Calculated properties

We ran rev-vdW-DF2 on the cyclo-CH(O)CH2CH2CHCHCH2CH2CH adsorption structure on Pt(111) and found that its d(O_ads–Pt_surf), shortest is 2.03 Å, its d(C_ads–Pt_surf), shortest is 2.09 Å, its O–C bond distance in the adsorbate is 1.42 Å and its longest C-C bond length in the adsorbate is 1.54 Å.